* interstitial O in amorphous In-Ga-Zn oxide (In:Ga:Zn = 1:2:1), at a site where it rests at charge 0 as a peroxide ion, with O bonded to Ga at 1.91 Å, Zn at 1.94 Å, and O bonded to Ga at 1.87 Å: HSE (remark: a learned potential made the glass; not checked against measurements, and a related check on crystals missed; one site in one model) (2−/0) transition level above the valence band 1.66 eV
* 3C-SiC, substitutional iridium impurity at the carbon site: DD-RSH-CAM + a hydrogenic model with r2SCAN's band mass (remark: spin-orbit coupling matters here, and is left out; less sure for a partly filled d or f shell) (0/1+) donor level above the valence band 2.40 eV, (0/1+) donor level below the conduction band 0.04 eV
* 2H-MoSe2, substitutional antimony impurity at the selenium site: HSE (remark: may be too deep; not checked against measurements) (1−/0) acceptor level above the valence band 0.15 eV, (1−/0) acceptor level below the conduction band 1.26 eV
* GaN, complex of a gallium vacancy and a substitutional arsenic impurity at the nitrogen site, spin-polarized, total moment 1 μB at charge state 0 and 0 μB at charge state -1: DD-r2SCAN (remark: the same atoms are lower as another defect; it has rearranged away from the named sites; one charge is never the lowest (negative U)) (1−/0) acceptor level above the valence band 3.02 eV, (1−/0) acceptor level below the conduction band 0.67 eV
* Zn_Sn in free-standing puckered monolayer SnS: r2SCAN+rVV10 (remark: depends on the cell's size; the carrier is lower when delocalised; one charge is never the lowest in HSE06 (negative U); an unsure charge correction; such values missed their lab check) (1+/2+) double donor level above the valence band -0.11 eV, (1+/2+) double donor level below the conduction band 1.98 eV, charge-state transition energy E(+2/+1) on the absolute vacuum scale -5.06 eV
* CaF2 in Fm-3m, As on Ca's site: G₀W₀@r2SCAN + r2SCAN relaxation energies (remark: an unsure finite-size correction; a charge may not be stable; the host's gap may be too narrow; not converged with the cell's size; not checked against measurements) (3−/2−) triple acceptor level above the valence band 9.01 eV
* α-GeTe in No. 160, substitutional bismuth impurity at the tellurium site: DD-RSH-CAM + a hydrogenic model with r2SCAN's band mass (remark: spin-orbit coupling matters here, and is left out; this method missed its lab check) (1−/0) acceptor level above the valence band 0.00 eV, (1−/0) acceptor level below the conduction band 0.55 eV
* cubic diamond (C), substitutional technetium impurity, lowest formation energy configuration for each q: DD-r2SCAN (1−/0) acceptor level above the valence band 3.13 eV, d(E_T − E_V)/dp, 0/-1 level 1 meV/GPa, shift per unit pressure of the (0/-1) trap depth measured from the conduction band edge, E_C − E_T 5 meV/GPa
* β-Si3N4 in P63/m, Ir on Si's site, net spin 0 μB at charge -3 and 1 μB at charge -4: r²SCAN (remark: an unsure charge correction; this method missed its lab check) (4−/3−) transition level above the valence band 3.69 eV, (4−/3−) transition level below the conduction band 1.30 eV
* InAl7N8 in Cm, Mo on In's site, an ordered alloy: G₀W₀@r2SCAN + r2SCAN relaxation energies (remark: less sure for a partly filled d or f shell; an unsure finite-size correction; the host's gap may be too narrow; not converged with the cell's size; not checked against measurements) (2+/3+) triple donor level above the valence band 1.29 eV
* Te vacancy (V_Te) in an unsupported 2H-MoTe2 monolayer: r2SCAN+rVV10 with spin–orbit coupling (remark: such values missed their lab check) (0/1+) donor level above the valence band -0.65 eV, (0/1+) donor level below the conduction band 1.68 eV, charge-state transition energy E(+1/0) on the absolute vacuum scale -5.59 eV, (1−/0) acceptor level above the valence band 0.86 eV, (1−/0) acceptor level below the conduction band 0.18 eV, charge-state transition energy E(0/-1) on the absolute vacuum scale -4.09 eV
* InGaZnO4 in No. 10, complex of an oxygen vacancy and a substitutional tin impurity at the gallium site, ordered cation arrangement, at the O site with 1 Ga and 3 In nearest neighbours, mean distance 2.15 Å, net magnetization 0 μB in charge state +3 and 1 μB in charge state +2, metastable structure in charge state +2: HSE (remark: one charge is never the lowest (negative U); the pair isn't bound at some charges) (2+/3+) triple donor level above the valence band 1.64 eV, (2+/3+) triple donor level below the conduction band 1.38 eV